Mg₄AgGa₅(101) slab (space group P4/mmm, #123), 11.9 Å film; BEEF-vdW; density of states within about 0.2 eV of the Fermi energy 0.330 states/eV per atom
Ag2Cu (space group P3m1), Zn substituting for Ag (site 3 of 6), 1 in 24; GGA-PBEsol; substitution energy -0.26 eV
Ti₂Rh₆B(111) slab (space group Fm-3m, #225), 4.5 Å film; r²SCAN+rVV10; density of states within about 0.2 eV of the Fermi energy 1.254 states/eV per atom
orthorhombic copper germanate; rev-vdW-DF2; magnetic moment 0.19 μB per atom
In₃Ga₂P₂Sb₃ (space group C2, #5), neutral phosphorus on the antimony site (site 1 of 2), 30-atom cell; GW (G0W0 from HSE06); computed largest gap near EF 0.769 eV; computed energy gap between occupied and unoccupied states 0.769 eV
SrCaMnO₄ (space group I4mm, #107), neutral strontium monovacancy, 28-atom cell; DD-r²SCANH; computed largest gap near EF 1.244 eV; computed energy gap between occupied and unoccupied states 0.565 eV; net spin magnetization integrated over the cell 0.000 Bohr magnetons; largest on-site spin moment 2.601 Bohr magnetons
Cd6STe5 (space group C222), neutral Cd vacancy (next to 4 Te), 24-atom cell, from the pure elements; GGA-PBEsol (remark: doubtful: it relaxed to a cell whose proportions differ from the given one's by over 8%); formation enthalpy 2.52 eV
SrFe₂OSe₂ (space group Pmmn, #59), substitutional phosphorus on the selenium site, 1 in 8; r²SCAN (remark: not the ground state); unit cell dimension a 3.951 angstrom; b-axis lattice constant 9.537 angstrom; lattice parameter c 6.632 angstrom; ⟨dNN⟩ (dopant site, 3-fold coordination) 2.352 angstrom; change in average atomic volume 0.351 %